Within transition-state theory on rev-vdW-DF2//r²SCAN+rVV10, the reaction N-H* + Si(nPr)Cl3 → N-Si(nPr)Cl2* + HCl (Si(nPr)Cl3 = trichloro(propyl)silane) on amorphous Si₃N₄ with 4.3×10¹⁴ cm⁻² NH₂ and 4.3×10¹⁴ cm⁻² NH (1.16 nm² supercell, gas pressure 10 Pa) (remark: this method missed its lab check on sticking probabilities; its edge-sharing tetrahedra may be unusually reactive; one patch of a glass that a learned potential made; the slab has a lower form) is found to have a log10(r_net / s⁻¹) per site at 150 °C, competing reactions neglected of -2.9, a log10(r_net / s⁻¹) per site at 250 °C, competing reactions neglected of -2.9, a log10(r_net / s⁻¹) per site at 350 °C, competing reactions neglected of -2.9 and a log10(r_net / s⁻¹) per site at 450 °C, competing reactions neglected of -2.9.
Within transition-state theory on r²SCAN+rVV10, the reaction C4H10O3P* + H2 → BuPO3H2 + H* at a full inhibitor layer of butylphosphonic acid (bound by BuPO3H2 + OH* → PC4H10O3* + H2O; 0.7 per nm²) on methylated amorphous SiO2 (a model of SiOCH), with 2.8 Si-CH3 and 1.4 OH per nm² (1.45 nm² cell, gas at 10 Pa) (remark: this method missed its lab check on layers' densities and losses; one patch of a glass that a learned potential made; the slab may have a lower form) is found to have a log10(r_net / s⁻¹) per site at 150 °C, competing reactions neglected of -17.1, a log10(r_net / s⁻¹) per site at 250 °C, competing reactions neglected of -13.4, a log10(r_net / s⁻¹) per site at 350 °C, competing reactions neglected of -10.9 and a log10(r_net / s⁻¹) per site at 450 °C, competing reactions neglected of -9.1.
The reaction RuO4 → RuO3* + O* at a full inhibitor layer of methanethiol (bound by MeSH → CH3S* + ½ H2; 6.3 per nm²) on bare (0001) face of ruthenium (1.57 nm² supercell, gas pressure 10 Pa) was studied in transition-state theory on r²SCAN+rVV10 (remark: not checked against measurements; an unconfirmed saddle; other bonds change too; the adsorbed precursor is ionized, so this holds only at about one per cell; the inhibitors move aside, over an unknown barrier; with estimated vibrations), where its log10(r_net / s⁻¹) per site at 150 °C, competing reactions neglected equals 4.3, its log10(r_net / s⁻¹) per site at 250 °C, competing reactions neglected equals 4.3 and its log10(r_net / s⁻¹) per site at 350 °C, competing reactions neglected equals 4.2.
Within transition-state theory on rev-vdW-DF2//r²SCAN+rVV10, the reaction HfCpCl3 → C5H4Cl3Hf* + H* (by C-H scission; HfCpCl3 = trichloro(cyclopentadienyl)hafnium) at a full inhibitor layer of butanethiol (bound by BuSH → C4H9* + S* + ½ H2; 2.7 per nm²) on bare (110) face of tungsten (1.48 nm² supercell, gas pressure 10 Pa) (remark: not checked against measurements; assumes that the H is carried off; the inhibitors move aside, over an unknown barrier; with estimated vibrations) is found to have a log10(r_net / s⁻¹) per site at 150 °C, competing reactions neglected of -8.8, a log10(r_net / s⁻¹) per site at 250 °C, competing reactions neglected of -7.4 and a log10(r_net / s⁻¹) per site at 350 °C, competing reactions neglected of -6.5.
The reaction [C6H5N]H* + Hf(NMe2)4 → [C6H5N]Hf(NMe2)3* + HNMe2 (Hf(NMe2)4 = tetrakis(dimethylamido)hafnium) at a full inhibitor layer of aniline (bound by aniline + OH* → C6H6N* + H2O; 4.5 per nm²), less one molecule per cell, on amorphous Al₂O₃ with 7.2 OH/nm² (1.11 nm² supercell, gas pressure 10 Pa) was studied in transition-state theory on ωB97M-V//r²SCAN+rVV10 (remark: not checked against measurements; one patch of a glass that a learned potential made; the slab has a lower form; with estimated vibrations), where its log10(r_net / s⁻¹) per site at 150 °C, competing reactions neglected equals -17.4, its log10(r_net / s⁻¹) per site at 250 °C, competing reactions neglected equals -15.3 and its log10(r_net / s⁻¹) per site at 350 °C, competing reactions neglected equals -13.8.